First-principles data

When Cu₂NaRb₃Cl₈ [C2/m] is calculated with r2SCAN+rVV10, the distance to the next valence band of its spin is 0.00 eV.

When Ni₂CuGe₄O₁₂ [P1̄] is calculated with r2SCAN+U, the distance to the next valence band of its spin is 0.00 eV.

We ran r2SCAN meta-GGA on HfGd₂S₅ [Pnma] and found that its distance to the next valence band of its spin is 0.15 eV.

When Ho5V2O12 [P-1] is calculated with r2SCAN+U, the distance to the next valence band of its spin is 0.96 eV.

We ran r2SCAN+U on FeNi₂SbO₆ [R3] and found that its distance to the next valence band of its spin is 0.00 eV.

When AgKF₃ [Pnma] is calculated with r2SCAN meta-GGA, the distance to the next valence band of its spin is 0.56 eV.

We ran r2SCAN+U on VCrO₃ [R3̄] and found that its distance to the next valence band of its spin is 0.00 eV.

When Li3Mn3Ti2O10 [P-1] is calculated with r2SCAN+U, the distance to the next valence band of its spin is 0.24 eV.

When KCrSnSe4 [Pm] is calculated with r2SCAN+rVV10, the distance to the next valence band of its spin is 0.00 eV.

We ran r2SCAN+U on AcMn2SnO6 [P1] and found that its distance to the next valence band of its spin is 0.13 eV.

When Zr₂MnNa₅F₁₅ [Cmcm] is calculated with r2SCAN+U, the distance to the next valence band of its spin is 0.50 eV.

We ran r2SCAN meta-GGA on NpNa₂O₃ [C2/m] and found that its distance to the next valence band of its spin is 0.00 eV.

We ran r2SCAN meta-GGA on AgSeO₄ [P1̄] and found that its distance to the next valence band of its spin is 0.14 eV.

We ran r2SCAN+U on MoScSr₂O₆ [C2/m] and found that its distance to the next valence band of its spin is 1.55 eV.

When Ti₂MnNa₃S₆ [P1̄] is calculated with r2SCAN meta-GGA, the distance to the next valence band of its spin is 0.33 eV.

When CrCmS₃ [Pnma] is calculated with r2SCAN meta-GGA, the distance to the next valence band of its spin is 0.00 eV.

We ran r2SCAN meta-GGA on Ce₅LiS₈ [I4̄] and found that its distance to the next valence band of its spin is 0.00 eV and its distance to the valence top of the other spin is 1.44 eV.

We ran r2SCAN+U on Co2Sc2O7 [I41/a] and found that its distance to the next valence band of its spin is 0.00 eV.

When AuPd₂Br₆ [C2/m] is calculated with r2SCAN+rVV10, the distance to the next valence band of its spin is 0.54 eV.

We ran r2SCAN meta-GGA on LiO₃ [Imm2] and found that its distance to the next valence band of its spin is 0.64 eV.

When Na3Y2US6 [C2/m] is calculated with r2SCAN meta-GGA, the distance to the next valence band of its spin is 0.00 eV.

When Na3Fe2S4 [Pnma] is calculated with r2SCAN meta-GGA, the distance to the next valence band of its spin is 0.00 eV.

When C₂₂H₂₂Cl₂CuN₂O₈S₂ [P1̄] is calculated with r2SCAN+rVV10, the distance to the next valence band of its spin is 0.61 eV and the distance to the valence top of the other spin is 0.24 eV.

When Tl3Zn2PdF9 [P-3m1] is calculated with r2SCAN meta-GGA, the distance to the next valence band of its spin is 0.19 eV.

We ran r2SCAN+U on CrCoNaF₆ [P3̄1c] and found that its distance to the next valence band of its spin is 0.00 eV and its distance to the valence top of the other spin is 0.10 eV.

When Cs2TlCrI6 [Fm-3m] is calculated with r2SCAN+U+rVV10, the distance to the next valence band of its spin is 0.00 eV.

When VTl₂Cl₄ [I4/mmm] is calculated with r2SCAN+U+rVV10, the distance to the next valence band of its spin is 0.00 eV.

When RbNaFe2I8 [P-3] is calculated with r2SCAN+U+rVV10, the distance to the next valence band of its spin is 0.00 eV.

We ran r2SCAN+rVV10 on PuCuBaSe₃ [Cmcm] and found that its distance to the next valence band of its spin is 0.25 eV.

We ran r2SCAN meta-GGA on Ti₂Sr₂As₂OF₂ [I4/mmm] and found that its distance to the next valence band of its spin is 0.00 eV.

When CoCaB₁₄ [Imma] is calculated with r2SCAN meta-GGA, the distance to the next valence band of its spin is 0.12 eV.

We ran r2SCAN+rVV10 on NpNaK₂Cl₆ [P2₁/c] and found that its distance to the next valence band of its spin is 0.00 eV.